- P42/mnm SnO2 with [P_Sn] = 1.7×10²¹ cm⁻³ (6.25% of Sn sites), periodic array of neutral dopants, at the undoped r2SCAN lattice, no spin-orbit coupling: r²SCAN (remark: not checked against measurements) number of free electrons per dopant 1
- beta-N4Si3, O_N-Mg_Si associate, charge -1, on the N site with 3 Si at 1.73 Å, atom: O with 2 Si at 1.68 to 1.69 Å and 1 Mg at 1.98 Å, part of the defect: r2SCAN ΔSCF (remark: such values missed their lab check) core-level O 1s binding-energy shift (relative to O on N's site at charge +1) -1.94 eV, initial-state part of the O 1s shift (relative to O on N's site at charge +1) -2.28 eV, final-state (screening) part of the O 1s shift (relative to O on N's site at charge +1) 0.34 eV
- aqueous reaction of HF with Si(NHSiH3)2(NH2)–NH2 (a molecular model of silicon nitride) to cleave the Si–N linkage, 3 further explicit waters, etchant at 1 mol/L, associative path: ωB97M-V/C-PCM//B3LYP-D4 (remark: this method missed its lab check; the change with temperature is unreliable; ωB97M-V's Si-N barriers are far below those from measured etch rates) log10 of the Eyring rate per bond in s⁻¹ (80 °C, 1 mol/L of etchant) 7.5
- hydrogenated amorphous silicon carbonitride (a-SiCN:H, 39 at.% H, Si36N22C28H54 cell), reaction Si-H + NH3 → Si-NH2 + H2 of one molecule with one Si-H bond, at one 1.47 Å bond picked as typical, with the attacked Si bonded to 1 H and 3 N, and the leaving H to 1 Si: r2SCAN+rVV10 (remark: the glass is a bond-switching model) zero-point correction to the energy of the molecule beside the bond before it reacts (relative to the free gas and the empty glass) 0.03 eV, zero-point correction to the transition-state energy (relative to the free gas and the empty glass) -0.08 eV, zero-point correction to the reaction energy (from the free gas and the empty glass, with the by-product removed to the gas) -0.18 eV
- bilayer of WSSe (S-W-Se from the bottom) on MoSe2 sliding from AbA BcB to AbA CaC stacking, sites lettered from the bottom, anions in capitals, strained to a common lattice: optB86b-vdW (remark: not checked against measurements) lattice constant 3.259 Å, change in the electrostatic potential step (vacuum above minus below) 121.9 mV, switchable 2D polarization (half the magnitude of the change in the vertical dipole per area) 0.540 pC/m
- hexagonal Al5W (space group P6322): GGA-PBEsol (remark: not checked against measurements) Schottky defect formation energy per formula unit (defects far apart) 9.27 eV, antisite pair formation energy (defects far apart) 3.01 eV, Al Frenkel pair formation energy (defects far apart) 5.93 eV
- Ga-Zn-O in the amorphous phase (Ga:Zn at. ratio 2:1), Zn atom (bonded to 4 O; 2.94 Å from the defect) at interstitial H (charge -1; as a hydroxyl; nearest metals Ga at 2.4 Å, Zn at 2.4 Å, Ga at 2.7 Å, Ga at 2.9 Å and Ga at 2.9 Å): LAK on r2SCAN geometries (remark: such values missed their lab check; a learned potential made the glass; metals trap two of the electrons, and in HSE06 such forms are almost never as stable as charge +1; includes a lasting rearrangement of the glass) quadrupole coupling C_Q of ⁶⁷Zn 33.9 MHz
- aqueous cleavage of the Sn-O bond of Sn(OH)3-OZn(OH)(H2O)2 (a cluster model of an oxide of In, Ga, Zn or Sn, such as IGZO or ITO) by HCl, 3 further explicit waters, etchant at 1 mol/L, its parts already together, an alternative to the lowest path found, a path on which the metal first binds the new group: PBE0-D3(BJ)/SMD//B3LYP-D4 (remark: this method missed its lab check; the metal has fewer neighbors than in many solids, so may react far more easily than its film; the metal may hold too few waters; ωB97M-V's barriers on metals are below measured ones; forms with a further bridge, which can be much lower, were left out) Gibbs energy barrier at 25 °C (largest rise from the reactants or any minimum reached first) 50.5 kJ/mol
- monoclinic HfO4Zr (space group Pc), W_Hf-F_O associate, an ordered alloy, in its lowest form at each charge: HSE (remark: the supercell may bias an open shell's anisotropy; not checked against measurements) transition level above the valence band top at a hydrostatic volume change of -1.5% (+1/0) 4.557 eV, transition level above the valence band top at a hydrostatic volume change of +1.5% (+1/0) 4.335 eV, transition level above the valence band top at -2% biaxial strain in the (001) plane (+1/0) 4.552 eV, transition level above the valence band top at +2% biaxial strain in the (001) plane (+1/0) 4.283 eV, transition level above the valence band top at -1% strain under uniaxial stress along [100] (+1/0) 4.467 eV, transition level above the valence band top at +1% strain under uniaxial stress along [100] (+1/0) 4.418 eV
- amorphous In-Ga-Zn oxide (In:Ga:Zn = 2:2:1), In atom (bonded to 6 O; 3.73 Å from the defect) at interstitial H (charge -1; as H on metal; nearest metals Ga at 1.7 Å, Zn at 1.7 Å, In at 3.0 Å, Ga at 3.0 Å and In at 3.2 Å): HSE06 on r2SCAN geometries (remark: such values missed their lab check, which had only other elements; a learned potential made the glass; usually not the lowest form at this charge; includes a lasting rearrangement of the glass) quadrupole coupling C_Q of ¹¹⁵In 204 MHz
- aqueous cleavage of the Ge-O bond of Ge(OH)3-OSi(OH)3 (a cluster model of SiGe's oxide) by H2O2 (keeping its O-O bond), 3 further explicit waters, etchant at 1 mol/L, associative path: r2SCAN-D4/SMD//B3LYP-D4 (remark: this method missed its lab check) Gibbs energy of the reactant complex relative to the separated reactants (25 °C) 1.9 kJ/mol, Gibbs energy of the first transition state relative to the separated reactants (Ge-O forms and H transfer, 25 °C) 31.7 kJ/mol, Gibbs energy of the first intermediate relative to the separated reactants (adduct, 25 °C) 28.2 kJ/mol, Gibbs energy of the second transition state relative to the separated reactants (H transfer, 25 °C) 29.4 kJ/mol, Gibbs energy of the second intermediate relative to the separated reactants (adduct, 25 °C) 31.5 kJ/mol, Gibbs energy of the third transition state relative to the separated reactants (Ge-O breaks, 25 °C) 42.0 kJ/mol
- a free-standing (001) film of 4 cation layers cut from tetragonal (P42/nmc) HfO2, indexed on a 3.6 × 3.6 × 5.2 Å cell, with 2 H2O taken up on each face per 25 Å² cell: r2SCAN+rVV10 (remark: not checked against measurements; the film left that phase as it relaxed, and what it became depends on the search) change from the bulk in the spacing between cation layers 1 and 2 (counted from the surface, mean of both faces) 2.0 %, change from the bulk in the spacing between cation layers 2 and 3 (counted from the surface, mean of both faces) 1.4 %
- gas-phase dissociative ionization e⁻ + SiCl3(OPh) → SiCl3⁺ + OPh + 2 e⁻: ωB97M-V//ωB97X-D3(BJ) (remark: not checked against measurements) thermochemical threshold energy at 0 K 11.99 eV
- an adatom of H on free-standing monolayer 1T-ZrSe2: r2SCAN+rVV10 most stable charge with Fermi level in mid gap 1 e
- hexagonal Co (space group P63/mmc), vacancy-trapped nitrogen, ferromagnetic, N next to 5 Co, including the vacancy's formation, N taken from NH3 with release of H2: RPBE (remark: not checked against measurements) solution energy (without zero-point energy) 3.02 eV, solution energy (with zero-point energy) 2.61 eV
- the gas-phase ion-pair formation e⁻ + Si(SiH3)2 → Si(SiH3)⁺ + SiH3⁻ + e⁻: B2GP-PLYP-D3(BJ)//ωB97X-D3(BJ) (remark: not checked against measurements) thermochemical threshold energy at 0 K 9.00 eV